- MgHg3SSe3 (P3m1): SG4 compression modulus 51 GPa